Simulation summary

* germanium, K(Ge): DD-RSH-CAM d_NN(K–Ge) at q = -1 2.79 Å, K displacement from the ideal lattice site, charge state -1 1.48 Å, d_NN(K–Ge) at q = -2 2.78 Å, K displacement from the ideal lattice site, charge state -2 1.46 Å, d_NN(K–Ge) at q = -3 2.84 Å, K displacement from the ideal lattice site, charge state -3 1.41 Å
* zincblende Ge₀.₅Si₀.₅, K(Si): r2SCAN (remark: this charge state isn't settled) d_NN(K–Ge) at q = -2 2.95 Å, K displacement from the ideal lattice site, charge state -2 1.37 Å